* ZnEt2 adsorbed on fluorinated monoclinic ZrO2(001), with 7.5 bridging F per nm², coverage 0.93 per nm², intact: r2SCAN+rVV10 surface deformation energy 0.28 eV, molecular deformation energy on adsorption 0.40 eV, ΔE_int of the deformed adsorbate and slab -1.88 eV, nonlocal vdW term of the adsorption energy -0.50 eV